Calculated properties

r²SCAN+rVV10 run on calcium tin sulfide Ca2SnS4 in C2/m finished: atomic volume = 24.0 Å³ per atom
evGW0 from r²SCAN run on potassium phosphide K7P3 in P6_3/mmc finished: evGW0 direct band gap = 0.99 eV
r²SCAN+DMFT at 600 K with a fixed double counting run on La4Co4Tl in Cmc21, double counting: fixed, bands: r2scan, kelvin: 600 finished: percentage of magnetic-ion-derived states at the poorer edge of the DMFT gap Eg, reported as 0 if Eg is zero or set by a wide band = 0.00 %
r2SCAN meta-GGA run on barium molybdenum technetium oxide Ba7Mo4Tc4O24 in P-43m finished: modulus of rigidity (G) = 101 GPa, modulus of elasticity = 258 GPa
r2SCAN meta-GGA run on aluminum molybdenum nitride AlMo4N5 in I-4 finished: atomic volume = 9.8 Å³ per atom
r²SCAN+U run on iron titanium oxide Fe8Ti3O16 in P2/m finished: formation energy per atom = -2.06 eV atom⁻¹
AMSET (on r²SCAN's bands) run on MgCdGe2P4 in I-4, light: 520, lifetime: 1, gap: G0W0, bands: semilocal finished: electron mobility in the cell = 395.6 cm²/(V s), μh in the photovoltaic cell = 221.7 cm²/(V s)
r²SCAN+rVV10 run on hafnium selenide HfSe in Pnma finished: modulus of rigidity (G) = 71 GPa, modulus of elasticity = 180 GPa
r²SCAN+rVV10 run on tantalum rhenium selenide TaReSe3 in Pm, non-spin-polarized finished: density ρ = 10.35 g/cm3, cohesive energy = 5.41 eV atom⁻¹, total DOS at the Fermi energy = 0.178 per eV per atom
r²SCAN+U run on copper oxide Cu3O4 in P2_1/c finished: B0 = 102 GPa
r2SCAN meta-GGA run on YRh2Pt4AuAl4 in I4/mmm finished: modulus of rigidity (G) = 54 GPa, modulus of elasticity = 147 GPa
r2SCAN meta-GGA run on intermetallic MnCo2Ir in P4/nmm finished: formation energy per atom = -0.13 eV atom⁻¹
r2SCAN meta-GGA run on GeRuO4 in P21/c finished: atomic volume = 9.9 Å³ per atom
diffusion Monte Carlo on cohesion (with LDA's fixed nodes) run on Ca10(PO4)6S in P-3 finished: atomisation energy per atom calculated with diffusion QMC = 5.74 eV atom⁻¹
r2SCAN meta-GGA run on barium magnesium tin selenide BaMgSn2Se6 in P-62m finished: calculated min. direct gap = 0.46 eV
r²SCAN+rVV10 run on Ag2InSbO6 in P-1 finished: atomic volume = 12.9 Å³ per atom
r²SCAN+DMFT at 600 K with a fixed double counting, paramagnetic run on MnFe3B5 in Cmcm, double counting: fixed, kelvin: 600 finished: PM-state E_gap (DMFT) = 0.0 eV
r2SCAN meta-GGA run on zirconium ruthenium oxide ZrRu2O6 in P2_1/c finished: atomic volume = 10.9 Å³ per atom
r²SCAN+U run on tantalum molybdenum oxide TaMo2O6 in Pna2_1 finished: B0 = 212 GPa
r²SCAN+DMFT at 600 K with a fixed double counting run on intermetallic FeRhAl2 in P-3m1 finished: percentage of magnetic-ion-derived states at the poorer edge of the DMFT gap Eg, reported as 0 if Eg is zero or set by a wide band = 0.00 %
r2SCAN meta-GGA run on barium fluosilicate(11-20) surface in R-3m finished: surface energy σ = 0.34 J m-2
r2SCAN meta-GGA run on scandium zirconium oxide Sc2Zr2O7 in Amm2, (011) facet finished: surface energy σ = 0.95 J m-2
r²SCAN+rVV10 run on CoTe2 in R-3m finished: formation energy per atom = -0.12 eV atom⁻¹; vs measured: CoTe2 (Pnnm): formation enthalpy -19.5 kcal/mol (measured at 603-723 K, corrected to 298 K with estimated heat capacity change, emf cell)
r2SCAN meta-GGA run on manganese titanium fluoride MnTi2F9 in P-3m1 (remark: the magnetic order is undecided) finished: largest local moment = 4.20 μB, saturation magnetization = 0.38 T, modulus of the electron spin polarization P(EF) = 100 %, energy by which FM order is favored over the best competing order = 0.0 meV per magnetic atom
HSEsol run on CsBe(SO4)F in P213 finished: calculated band gap Eg = 8.26 eV
r2SCAN meta-GGA run on intermetallic Mn2FeIr in P3_121 finished: density ρ = 11.08 g/cm3, E_hull (compound itself excluded from the hull) = 84 meV/atom, cohesive energy = 4.78 eV atom⁻¹, total DOS at the Fermi energy = 0.60 per eV per atom
r2SCAN meta-GGA run on sodium titanium selenide Na2Ti5Se8 in C2/m finished: atomic volume = 21.0 Å³ per atom
r2SCAN meta-GGA run on strontium aluminum tungsten nitride Sr3AlWN5 in P2_1/c finished: atomic volume = 16.5 Å³ per atom
r²SCAN+U run on nickel iron hafnium oxide NiFeHfO5 in P-1 finished: largest local moment = 3.86 μB, saturation magnetization = 0.49 T, energy by which FM order is favored over the best competing order = -48 meV per magnetic atom
PBEsol+DMFT at 600 K with J = 0.45 eV and a fixed double counting, paramagnetic run on Co3Ni in I4/mmm, j: 0.45, double counting: fixed, bands: pbesol, kelvin: 600 finished: PM-state E_gap (DMFT) = 0.0 eV, DMFT quasiparticle mass enhancement m*/mb = 1.72, DMFT-calculated electronic heat capacity coefficient per f.u. = 44.9 mJ/(mol K²), max. long-lived local moment mz (DMFT, PM phase) = 0.45 μB, largest equal-time local moment ⟨m_z²⟩^(1/2) from dynamical mean-field theory (DMFT) = 1.46 μB
r²SCAN+rVV10 run on Al3CO2 in P1 finished: formation energy per atom = -1.84 eV atom⁻¹
r²SCAN+U run on strontium titanium oxide SrTi3O4 in P2_1/m finished: density ρ = 4.73 g/cm3, E_hull (compound itself excluded from the hull) = 68 meV/atom